Cd1 F9 K3 Zn2 (space group P-3m1) was studied in r2SCAN, where its E(VB) − E(VB−1) equals 0.00 eV.
Cl6 Cs1 Rb1 Th1 (space group P-31c) was studied in r2SCAN+rVV10, where its E(VB) − E(VB−1) equals 0.00 eV.
Within r2SCAN+rVV10, Au2 Te4 Th1 Tl2 (space group C2/m) is found to have an E(VB) − E(VB−1) of 0.30 eV.
Ag3In(PO4)2 (space group C2/m) was studied in r2SCAN, where its E(VB) − E(VB−1) equals 0.47 eV.
magnesium selenide (space group R-3m) was studied in r2SCAN+rVV10, where its E(VB) − E(VB−1) equals 0.63 eV.
Rb2ThI4Br2 (space group C2/m) was studied in r2SCAN+rVV10, where its E(VB) − E(VB−1) equals 0.12 eV.
Br6 Fr2 Rb1 Sb1 (space group Fm-3m) was studied in r2SCAN+rVV10, where its E(VB) − E(VB−1) equals 1.04 eV.
Within r2SCAN+rVV10, C5H6BrNO4S (space group P21/c) is found to have an E(VB) − E(VB−1) of 0.00 eV.
Within r2SCAN, Ga1 Np1 O6 Sr1 (space group P-31c) is found to have an E(VB) − E(VB−1) of 0.03 eV.
Within r2SCAN, Cs2 F6 La1 Li1 (space group Fm-3m) is found to have an E(VB) − E(VB−1) of 0.00 eV.
Within r2SCAN, Tl2F3 (space group C2/m) is found to have an E(VB) − E(VB−1) of 0.30 eV.
BaGe7N10 (space group Pc) was studied in r2SCAN, where its E(VB) − E(VB−1) equals 0.00 eV.
Tl2AgPaS4 (space group P2/m) was studied in r2SCAN+rVV10, where its E(VB) − E(VB−1) equals 0.45 eV.
Al1 Au1 Ho1 Li1 (space group F-43m) was studied in r2SCAN, where its E(VB) − E(VB−1) equals 0.68 eV.
Ag1 Fr3 K2 Sb2 (space group R-3m) was studied in r2SCAN+rVV10, where its E(VB) − E(VB−1) equals 0.00 eV.
C13H11BrN2O (space group P-1) was studied in r2SCAN+rVV10, where its E(VB) − E(VB−1) equals 0.01 eV.
As1 Cl5 Rb2 (space group I4mm) was studied in r2SCAN+rVV10, where its E(VB) − E(VB−1) equals 0.82 eV.
Within r2SCAN, Al4 La4 O15 Sr1 Ti1 (space group Pmma) is found to have an E(VB) − E(VB−1) of 0.00 eV.
Ag2 Ge1 S4 Sn1 (space group Ama2) was studied in r2SCAN, where its E(VB) − E(VB−1) equals 0.13 eV.
Be2 Cl8 Cs3 Na1 (space group P-3m1) was studied in r2SCAN+rVV10, where its E(VB) − E(VB−1) equals 0.00 eV.
Within r2SCAN+rVV10, Ge1 Li2 Sr1 Te4 (space group I-42m) is found to have an E(VB) − E(VB−1) of 0.46 eV.
Within r2SCAN, TlLaW2O8 (space group C2/m) is found to have an E(VB) − E(VB−1) of 0.68 eV.
Within r2SCAN+rVV10, C12H18CdN10O10P2 (space group P-1) is found to have an E(VB) − E(VB−1) of 0.09 eV.
Within r2SCAN+rVV10, C15H8Br2O3 (space group P-1) is found to have an E(VB) − E(VB−1) of 0.00 eV.
As2 O9 Zr2 (space group C2/m) was studied in r2SCAN, where its E(VB) − E(VB−1) equals 0.01 eV.
Within r2SCAN, alpha-zinc orthovanadate is found to have an E(VB) − E(VB−1) of 0.07 eV.
Al2 Cl8 Pb1 (space group C2/c) was studied in r2SCAN+rVV10, where its E(VB) − E(VB−1) equals 0.00 eV.
Ca2 Cl8 Pb1 Sn1 (space group P2/m) was studied in r2SCAN+rVV10, where its E(VB) − E(VB−1) equals 0.70 eV.
Within r2SCAN, F6 Fr5 Rb1 (space group C2/m) is found to have an E(VB) − E(VB−1) of 0.01 eV.
Ag3(PF6)Cl2 (space group C2/m) was studied in r2SCAN, where its E(VB) − E(VB−1) equals 0.13 eV.
C14H14Cl2Zr (space group C2/c) was studied in r2SCAN+rVV10, where its E(VB) − E(VB−1) equals 0.00 eV.
CsRb2Hg2Br7 (space group I4/mmm) was studied in r2SCAN+rVV10, where its E(VB) − E(VB−1) equals 0.00 eV.